{"compound": "gas-phase dissociative ionization e⁻ + Zr(OtBu) → Zr⁺ + OtBu + 2 e⁻", "method": "B2GP-PLYP-D3(BJ)//ωB97X-D3(BJ)", "remark": "not checked against measurements; spin-contaminated; an atom's spin-orbit lowering may be too small", "minimum energy thermochemically required for the reaction at 0 K [eV]": 11.53}
{"compound": "gas-phase dissociative ionization e⁻ + IrMe(CO)2 → Ir(CO)2⁺ + CH3 + 2 e⁻", "method": "ωB97M-V//ωB97X-D3(BJ)", "remark": "not checked against measurements; a ground state's spin is unsure", "minimum energy thermochemically required for the reaction at 0 K [eV]": 10.73}
{"compound": "gas-phase dissociative ionization e⁻ + InMe(OiPr) → InMe⁺ + OiPr + 2 e⁻", "method": "r2SCAN-D4//ωB97X-D3(BJ)", "remark": "not checked against measurements", "minimum energy thermochemically required for the reaction at 0 K [eV]": 9.25}
{"compound": "gas-phase dissociative electron attachment e⁻ + BCpCl2 → BCl2⁻ + Cp", "method": "CCSD(T)//ωB97X-D3(BJ)", "remark": "not checked against measurements", "minimum energy thermochemically required for the reaction at 0 K [eV]": 2.26}
{"compound": "gas-phase DEA reaction PHF + e⁻ → PH⁻ + F", "method": "B2GP-PLYP-D3(BJ)//ωB97X-D3(BJ)", "remark": "not checked against measurements", "minimum energy thermochemically required for the reaction at 0 K [eV]": 3.74}
{"compound": "gas-phase dissociative ionization e⁻ + AlH2(nBu) → AlH2⁺ + nBu + 2 e⁻", "method": "CCSD(T)//ωB97X-D3(BJ)", "remark": "not checked against measurements", "minimum energy thermochemically required for the reaction at 0 K [eV]": 10.43}
{"compound": "gas-phase dissociative electron attachment e⁻ + Sn(allyl)2 → Sn(allyl) + allyl⁻", "method": "B2GP-PLYP-D3(BJ)//ωB97X-D3(BJ)", "remark": "not checked against measurements", "minimum energy thermochemically required for the reaction at 0 K [eV]": 1.37}
{"compound": "gas-phase dissociative ionization e⁻ + CH2tBu → Me2C=CH2⁺ + CH3 + 2 e⁻", "system": "parent molecule: neopentyl radical", "method": "PBE0-D3(BJ)//ωB97X-D3(BJ)", "remark": "not checked against measurements", "minimum energy thermochemically required for the reaction at 0 K [eV]": 9.76}
{"compound": "gas-phase dissociative ionization e⁻ + SiMe(OH) → SiMe + OH⁺ + 2 e⁻", "method": "B2GP-PLYP-D3(BJ)//ωB97X-D3(BJ)", "remark": "not checked against measurements", "minimum energy thermochemically required for the reaction at 0 K [eV]": 18.13}
{"compound": "gas-phase ion-pair formation e⁻ + AlHMeCl → AlHMe⁺ + Cl⁻ + e⁻", "method": "PBE0-D3(BJ)//ωB97X-D3(BJ)", "remark": "not checked against measurements", "minimum energy thermochemically required for the reaction at 0 K [eV]": 8.24}
{"compound": "SnH3⁻ + NCO channel of dissociative attachment to SnH3(NCO) in the gas phase", "method": "CCSD(T)//ωB97X-D3(BJ)", "remark": "not checked against measurements", "minimum energy thermochemically required for the reaction at 0 K [eV]": 2.05}
{"compound": "the gas-phase dissociative electron attachment e⁻ + Al(EtCp)Me → AlMe + EtCp⁻", "method": "ωB97M-V//ωB97X-D3(BJ)", "remark": "not checked against measurements", "minimum energy thermochemically required for the reaction at 0 K [eV]": 0.19}